{"formula": "InTaO4", "sg": "Cmcm", "case": "-0.8% (001) biaxial strain", "xc": "DFT (r2SCAN)", "m_e* [m_e]": 0.57}
{"formula": "ZnTa4In5", "sg": "P4/mmm", "xc": "MACE-MPA-0 (machine-learned potential)", "formation enthalpy [eV atom⁻¹]": 0.2}
{"formula": "Cs3AuGe4", "sg": "Pmmn", "case": "biaxially strained by +2.4% in the (001) plane, cell otherwise fixed", "xc": "HSE06@PBE", "calculated lowest direct bandgap [eV]": 1.423}
{"formula": "KSeO4", "sg": "P-1", "xc": "mBEEF", "average volume per atom [Å3/atom]": 18}
{"formula": "tetragonal BiOBr", "sg": "P4/nmm", "xc": "LAK", "m_e* [m_e]": 0.37}
{"formula": "Pb5STe2Se2", "sg": "Imm2", "xc": "hybrid DFT (HSE06)", "largest Pb–ligand distance in the first coordination shell [Å]": 3.243}
{"formula": "Lu2CrAlO6", "sg": "P4/mmm", "xc": "DFT-PBEsol", "remark": "not the ground state", "total magnetic moment per atom [μB per atom]": 0.3}
{"formula": "WS3", "sg": "Pm-3m", "case": "+1% uniaxial strain parallel to [111]", "xc": "DFT (LDA)", "remark": "doubtful: the k-mesh, or the interpolation on it, may be too coarse", "strain-induced change in total energy [meV per atom]": 0.489, "longitudinal stress in uniaxial tension (+) or compression (−) [GPa]": 0.671}
{"formula": "LiCoCl3", "sg": "Cmc2_1", "xc": "rev-vdW-DF2", "average volume per atom [Å3/atom]": 21}
{"formula": "Fe7Ni", "sg": "Pmmm", "case": "-0.75% (001) biaxial strain", "xc": "DFT-PBEsol", "average volume per atom [Å3/atom]": 11}
{"formula": "HfS3", "sg": "P21/m", "xc": "r2SCAN+D3(BJ)", "direction-averaged hole mass m_h (harmonic mean) [m_e]": 0.680}
{"formula": "SrCdSSe", "sg": "R3m", "xc": "DFT (r2SCAN)", "bulk modulus [GPa]": 59}
{"formula": "UCo4B", "sg": "P6/mmm", "xc": "DFT-PBEsol", "remark": "doubtful", "average volume per atom [Å3/atom]": 11}
{"formula": "Zr2GeC MAX phase", "sg": "P6_3/mmc", "xc": "DFT-PBEsol", "bulk modulus [GPa]": 155}
{"formula": "Zr2FeSi3", "sg": "P63/mmc", "xc": "DFT-PBEsol", "elastic constant C33 [GPa]": 368.1, "elastic constant C44 [GPa]": 113.0, "Poisson's ratio (Hill)": 0.251, "longitudinal acoustic velocity (polycrystalline average) [km/s]": 7.161, "shear sound speed (polycrystalline) [km/s]": 4.129, "Debye temperature (elastic) [K]": 562.1}
{"formula": "Pd5Ag2Te", "sg": "I4mm", "case": "-2.4% uniaxial strain parallel to [001]", "xc": "DFT (r2SCAN)", "density of states within about 0.2 eV of the Fermi energy [states/eV per atom]": 0.386, "strain-induced change in total energy [meV per atom]": 2.357, "longitudinal stress in uniaxial tension (+) or compression (−) [GPa]": -2.007}
{"formula": "Y5S6", "sg": "C2/m", "case": "+2.25% shear strain between [010] and [001]", "xc": "DFT (r2SCAN)", "density of states within about 0.4 eV of the Fermi energy [states/eV per atom]": 0.352, "strain-induced change in total energy [meV per atom]": 1.748, "τ [GPa]": 1.099}
{"formula": "MnF2", "sg": "I4/mmm", "experimental value": "MnF2 (rutile, P42/mnm): refractive index = 1.476 (single crystal)", "xc": "HSE06+BSE", "binding energy of the first direct exciton [eV]": 1.076, "n(589 nm) with excitonic effects": 1.558}
{"formula": "Cu6Sn", "sg": "R-3m", "xc": "WC", "average volume per atom [Å3/atom]": 13}
{"formula": "YCuO3", "sg": "R-3c", "case": "-0.8% (0001) biaxial strain", "xc": "DFT (r2SCAN)", "average volume per atom [Å3/atom]": 11}
{"formula": "Ca2CoAlO6", "sg": "C2/m", "case": "on the lattice of Ca2IrAlO6", "xc": "DFT (r2SCAN)", "mean nearest-neighbour distance [Å]": 1.997, "mean distance d_avg of the 6 nearest atoms from the Co site [Å]": 1.899}
{"formula": "Ni2Cu2Al3", "sg": "I4mm", "case": "+1.2% (001) biaxial strain", "xc": "rev-vdW-DF2", "density of states within about 0.2 eV of the Fermi energy [states/eV per atom]": 0.334}
{"formula": "Pd2Cd", "sg": "C2/m", "xc": "r2SCAN+SOC", "density of states within about 0.2 eV of the Fermi energy [states/eV per atom]": 0.353}
{"formula": "RbFeI3", "sg": "P63/mmc", "case": "spins up-up-down-down", "xc": "DFT (r2SCAN)", "calculated bandgap energy [eV]": 0.5}
{"formula": "Mn3Mg3Se2Te4", "sg": "Cm", "xc": "DFT-PBEsol", "m_e* [m_e]": 2.60}
{"formula": "thortveitite-type In2Si2O7", "case": "-1.5% (010) biaxial strain", "xc": "hybrid DFT (HSE06)", "remark": "doubtful", "direction-averaged hole mass m_h (harmonic mean) [m_e]": 2.236}
{"formula": "LiLuPtGe", "sg": "F-43m", "xc": "hybrid DFT (HSE06)", "calculated bandgap energy [eV]": 0.8}
{"formula": "MgZn5S3Te3", "sg": "P3m1", "case": "-0.75% uniaxial strain along [11-20]", "xc": "HSE06@PBE", "calculated lowest direct bandgap [eV]": 1.251}
{"formula": "HfZr2VTe8", "sg": "P2/m", "xc": "r2SCAN+rVV10", "average volume per atom [Å3/atom]": 30}
{"formula": "InB3SbAs3", "sg": "P1", "xc": "hybrid DFT (HSE06)", "calculated lowest direct bandgap [eV]": 0.385}
{"formula": "pyrochlore Bi2Sn2O7", "sg": "Fd-3m", "case": "biaxially strained by +2% in the (110) plane, cell otherwise fixed", "xc": "HLE16", "remark": "doubtful", "direction-averaged hole mass m_h (harmonic mean) [m_e]": 4.907}
{"formula": "MgCdGe", "sg": "F-43m", "xc": "DFT-PBEsol", "bulk modulus [GPa]": 54}